With LAK on r2SCAN geometries, we obtain for a Zn atom (bonded to 4 O; 2.62 Å from the defect) at interstitial H (charge +1; as a hydroxyl; nearest metals Zn at 2.2 Å, Zn at 2.6 Å, Ga at 2.7 Å, Ga at 2.8 Å and In at 2.9 Å) in amorphous 1:2:1 indium-gallium-zinc oxide (remark: such values missed their lab check; a learned potential made the glass) a ⁶⁷Zn quadrupole coupling constant (C_Q) of -24.6 MHz.
Calculations on the band of the Si-N stretch of NH bonded to Hf and Si (one mode per cell) at the reacting site after the step N-Hf(NH2)(NEtMe)2* + NH3 → N-Hf(NH2)2(NEtMe)* + HNEtMe (earlier: Hf(NEtMe)4 binds at N-H and loses NEtMe as HNEtMe, then NH3 replaces the grafted group's NEtMe with NH2, releasing HNEtMe) on β-Si3N4(0001) with 6.0 NH2 and 6.0 NH per nm² (1.5 nm² cell) with r2SCAN+rVV10 (remark: the product may have lower forms) yield a d_avg of the bonds involved in the stretching mode of 1.704 Å, an interatomic force constant along the bond axis, from the Cartesian Hessian of 21.0 eV/Å² and a contribution of the assigned motion to the band of 69 %.
With r2SCAN on r2SCAN+rVV10 geometries, we obtain for a Cl atom (bonded to Hf, and to Hf of the surface) of intact adsorbed HfCl4 on hydroxylated monoclinic HfO2(001), with 7.6 bridging OH per nm² (coverage 0.95 per nm²) (remark: partly dissociated, with a bond stretched by over 18%) a ground-state Bader charge of Cl of -0.68 e, a Q_Bader of Cl (final state, incl. core-hole charge) of 0.03 e and a ΔN_Bader of the adsorbate (core-hole state minus ground state, overestimates charge transfer) of 0.19.
Calculations on F on O's site next to Hf on Al's site in theta-Al2O3 (C2/m) (charge -1, spin 1/2, on the O site with 3 Al at a mean 1.83 Å and the Al site with 6 O at a mean 1.93 Å, about C1 symmetry, nucleus: O with 3 Al at 1.74 to 1.87 Å, 3.46 Å from the atom with the most spin) with HSE06 hybrid DFT yield a ¹⁷O isotropic hyperfine coupling constant of -23.7 MHz, a ¹⁷O dipolar hyperfine coupling T (A∥ = a_iso + 2T) of -2.36 MHz, an e²qQ/h for ¹⁷O of 4.07 MHz, an asymmetry parameter η of 0.32, a spin density integrated over the atom's Voronoi cell of 0.019 electrons and a PAW-sphere s spin population of the atom of 0.003 electrons.
With LAK on r2SCAN geometries, we obtain for a Ga atom (bonded to 5 O; 2.72 Å from the defect) at an O vacancy holding two H (charge +2; as one H on metal and a hydroxyl; the missing O was bonded to 2 In and 1 Ga; nearest metals Ga at 1.9 Å, In at 2.3 Å, In at 2.4 Å, In at 3.4 Å and Ga at 3.5 Å) in amorphous In-Ga oxide (In:Ga = 1:2) (remark: such values missed their lab check; a learned potential made the glass; includes a lasting rearrangement of the glass) a ⁷¹Ga quadrupole coupling C_Q (eQV_zz/h) of 25.0 MHz.
With r2SCAN ΔSCF on r2SCAN+rVV10 geometries, we obtain for a C atom (in a molecule with no bond to the surface; bonded to 3 H and Si; 3.2 Å above the adsorbate-free surface's top heavy atom; one of 2 alike) of intact adsorbed SiMe3(OMe) on Ru(0001) with one hcp-bound O atom per four top-layer Ru atoms (2×2 periodicity) (coverage 0.99 per nm²) (remark: not checked against measurements) an initial-state part of the C 1s shift (relative to C bonded to 3 H and Si in gaseous SiMe3(OMe), after adding the adsorbate-free surface's work function) of 1.21 eV.
With r2SCAN on HSE06 geometries, we obtain for a Vac_{Ga}-Si_{Ga} pair in zinc-blende GaP (F-43m, no. 216) (charge -1, spin 1/2, about C1 symmetry, nucleus: Si with 4 P at 2.22 to 2.30 Å, part of the defect, 4.54 Å from the atom with the most spin) (remark: the isotropic part lacks core polarization) an isotropic HFCC of ²⁹Si of 2.26 MHz and an A_dip(²⁹Si) (A∥ = A_iso + 2A_dip) of -0.19 MHz.
With r2SCAN ΔSCF on HSE06 geometries, we obtain for an O atom (bonded to 2 Si at 1.59 to 1.62 Å with an angle of 143°; 3.4 Å from the defect's centre; 1.0 Å into the amorphous SiO2 from the interface) at interstitial H (charge +1; 2.3 Å into the amorphous SiO2 from the interface) in a stack of amorphous Al2O3 on an amorphous SiO2 substrate (remark: atoms' shifts narrowly missed their lab check; one small model of the interface; includes a wider rearrangement of the stack; includes this model's interface dipole) an O 1s XPS peak shift toward higher binding energy from the average position inside the amorphous Al2O3 before the defect is introduced of 1.03 eV.
With HSE06 on r2SCAN+rVV10 geometries, we obtain for a 0°-aligned CdI2 bilayer with AbC-BcA stacking order (sites lettered from the bottom, anions in capitals) (remark: not checked against measurements) a valence-band maximum (VBM) aligned to the vacuum above the slab (at a fraction 0.18 of the Γ→M line) of -6.907 eV, a wavefunction weight on layer 1 from the bottom at the valence band edge E_v of 50 %, a wavefunction weight on layer 2 from the bottom at the valence band edge E_v of 50 %, a conduction band minimum at M relative to the top vacuum level of -3.704 eV, a contribution of layer 1 from the bottom to the conduction band minimum of 50 % and a contribution of layer 2 from the bottom to the conduction band minimum of 50 %.
Calculations on a N_{Si}-Au_{Si} pair in diamond cubic Si (in its lowest form at each charge) with r2SCAN meta-GGA (remark: the spin is unsure) yield a (+/0) defect level above the top of the valence band of 0.04 eV, a ∂(ε(+1/0) − E_VBM)/∂P of 1 meV/GPa and a shift per unit pressure of the (+1/0) trap depth measured from the conduction band edge, E_C − E_T of -19 meV/GPa.
With r2SCAN+rVV10, we obtain for aluminum (100) surface, bare before adsorption, with 3.1 × 10¹⁴ I atoms/cm² adsorbed (1.27 nm² cell) (remark: a rebuilt layer, which a real surface needn't reach) a N_broken (back bonds, per cell) of 13.
Calculations on a Ga atom (bonded to 4 O; 3.06 Å from the defect) at an O vacancy holding one H (charge +1; as H on metal; the missing O was bonded to 2 Ga and 1 Zn; nearest metals Ga at 1.6 Å, Zn at 2.4 Å, Ga at 2.4 Å, Ga at 3.1 Å and Ga at 3.1 Å) in amorphous Ga-Zn oxide (Ga:Zn = 2:1) with HSE06 on r2SCAN geometries (remark: such values missed their lab check; a learned potential made the glass) yield a ⁷¹Ga quadrupole coupling C_Q (eQV_zz/h) of 10.1 MHz.
With HSE06 on r2SCAN geometries, we obtain for an O atom (bonded to 3 Ga; 1.68 Å from the defect) at interstitial H (charge -1; as a hydroxyl; nearest metals Ga at 2.2 Å, In at 2.6 Å, Ga at 2.8 Å, Ga at 2.8 Å and Ga at 3.1 Å) in amorphous In-Ga mixed oxide with a molar In-to-Ga ratio of 1:5 (remark: such values missed their lab check; a learned potential made the glass; metals trap two of the electrons, and in HSE06 such forms are almost never as stable as charge +1; includes a lasting rearrangement of the glass) a ¹⁷O QCC (C_Q) of 3.65 MHz.
Calculations on substitutional Zn on an Hf site near the amorphous HfO2/amorphous InGaZnO4 interface (0.5 Å into the amorphous HfO2 from interface 2, at a site bonded to 8 O) with TASK (remark: one site in one model; a metastable level in HSE06; the glass itself may hold the carrier; the same calculation in HSE06 missed its lab check) yield an ε(-1/-2) − E_VBM, a-InGaZnO4 of 0.74 eV.
Calculations on the reaction GeH4(g) → GeH3* + H* (dissociative adsorption) at two neighbouring top atoms (bare C and bare C) on otherwise H-covered 4H-SiC(000-1) (0.98 nm² cell) with RPBE//r2SCAN+rVV10 (remark: not checked against measurements) yield an adsorption energy before reaction (negative if bound) of 0.14 eV and a reaction energy with the separated reactants as the zero of energy, to the product of -3.43 eV.
Calculations on a Ge dangling bond (backed by two O and one Ge) near the interface of GeO2 on Ge(001) (model 2) (1.1 Å into the amorphous GeO2 from interface 1, total charge 0, reaction: Ge-H + H2O → Ge-OH + H2) with r2SCAN meta-GGA (remark: one path at one site in one model; an end point may not be fully relaxed; only H's modes are counted; not checked against measurements) yield a ZPE correction to the forward barrier (H) of -0.176 eV, a zero-point energy contribution to the forward reaction barrier for deuterium of -0.125 eV, a ZPE(transition state) − ZPE(final state) for hydrogen of -0.077 eV, a ZPVE correction to the reverse reaction barrier with D of -0.054 eV, a ΔE_ZPE (reaction, H) of -0.099 eV and a zero-point energy contribution to ΔE of reaction, with deuterium of -0.070 eV.